Computed values

formula, symmetry, system, theory, remark, result
wurtzite AlN, "P63mc, no. 186", "N_i-Ga_Al complex, charge +2, spin 1/2, about C1 symmetry, nucleus: N with 4 Al at 1.83 to 1.90 Å, 3.7 Å from the atom with the most spin", r2SCAN on HSE06 geometries, in a test radical the isotropic part was over 25% off the all-electron value, isotropic ¹⁴N hyperfine coupling a 5.53 MHz; axial ¹⁴N hyperfine coupling b (A∥ = a + 2b) 1.69 MHz
c-BN, -, "B_N center, charge -1, spin 1/2, about C3v symmetry, nucleus: N with 4 B at 1.54 to 1.59 Å, 2.51 Å from the atom with the most spin, mean of 3 alike", PBEsol on HSE06 geometries, -, isotropic ¹⁴N hyperfine coupling a 8.44 MHz; axial ¹⁴N hyperfine coupling b (A∥ = a + 2b) 2.29 MHz; quadrupole coupling eQVzz/h of ¹⁴N -0.14 MHz; net spin on the atom (in its Voronoi cell) 0.039 electrons
wurtzite GaN, "P63mc, no. 186", "W_i center, charge +2, spin 1, about Cs symmetry, nucleus: N with 4 Ga at 1.99 to 2.00 Å and 1 W at 2.54 Å, 2.54 Å from the atom with the most spin", PBEsol on HSE06 geometries, -, isotropic ¹⁴N hyperfine coupling a 16.4 MHz; axial ¹⁴N hyperfine coupling b (A∥ = a + 2b) 1.01 MHz; quadrupole coupling eQVzz/h of ¹⁴N 0.29 MHz; net spin on the atom (in its Voronoi cell) 0.077 electrons